At the rev-vdW-DF2//r²SCAN+rVV10 level, the etch step (*CH2)Si(CH3)3 + HF(g) → *CH3 + SiF(CH3)3(g) (HF breaking the last Si-C back bond) on α-cristobalite SiO2(101) with 4.9 single silanols per nm² (1.63 nm² cell) (remark: not checked against measurements) shows an energy change on adsorption of the intact reactant (negative if bound) of -0.63 eV, an E_rxn (non-interacting products minus non-interacting reactants) of -1.18 eV, a reaction energy from separated reactants to separated products at the most favorable site found of -1.26 eV, a reaction energy ΔEr (free reactants to adsorbed products, desorption excluded) of -1.78 eV and a desorption energy of the gas-phase product of 0.59 eV.
At the rev-vdW-DF2//r²SCAN+rVV10 level, the etch step (*Ge)SiCl3 + HF(g) → *GeH + SiCl3F(g) (HF breaking the last Si-Ge back bond) on hydrogen-terminated germanium (111) with one Ge-H bond per top-layer atom (in-plane cell area of 1.25 nm²) (remark: not checked against measurements) shows an energy change on adsorption of the intact reactant (negative if bound) of -0.19 eV, an E_rxn (non-interacting products minus non-interacting reactants) of -0.65 eV, a reaction energy ΔEr (free reactants to adsorbed products, desorption excluded) of -0.89 eV and a desorption energy of the gas-phase product of 0.24 eV.